Computed values

## interstitial C near the interface of SiO2 on 4H-SiC(1-100), 5.1 Å into the amorphous SiO2 from interface 2, bonded to 1 O + 1 Si at charge +2, bonded to 1 O + 2 Si at charge -2
HSE06 results
remark: one site in one model; shallow levels aren't counted; includes a wider rearrangement of the stack; the defect moves or rebonds away from this site
equilibrium charge state for EF = E_VBM of 4H-SiC: 2 e
equilibrium charge state at EF = EC in 4H-SiC: 0.00 e